When Pd2SbPo [#187] is calculated with r²SCAN+rVV10 (remark: with spin-orbit coupling), the decomposition energy ΔEd (compound minus competing phases) is 52 meV atom⁻¹.
When La4Co2Sn5 [#12] is calculated with DFT (r2SCAN), the volumetric mass density is 7.13 g cm⁻³, the decomposition energy ΔEd (compound minus competing phases) is 52 meV atom⁻¹, the atomization energy per atom is 4.43 eV/atom and the Fermi-level density of states is 0.34 per eV per atom.
When CuCdAlTe3 [#9] is calculated with hybrid DFT (HSE06), the magnetic moment per atom is 0.00 μB/atom.
We ran perturbation theory (r²SCAN) on wurtzite LiI and found that its ε∞ (AMSET input) is 3.1.
When η-carbide Mo6Fe6C is calculated with r²SCAN+DMFT at 600 K with a fixed double counting, paramagnetic, with an assumed rate for phonons, the DMFT resistivity at 600 K is 67 μΩ-cm and the thermoelectric power calculated within DMFT at 600 K is -0.5 uV/K.
We ran HSE06, on the structure from r²SCAN on Ba4BiAsO [#107] and found that its electronic contribution to the relative permittivity at the HSE06 level is 7.84.
When Th2Cu7Ga3 [P2/m] is calculated with DFT (r2SCAN), the incompressibility is 126 GPa.
We ran DD-r²SCANH with spin-orbit coupling on Sr3Al3NbSi2O14 [P321] and found that its bandgap difference (lowest direct − fundamental, DD-r2SCANH) is 0.03 eV.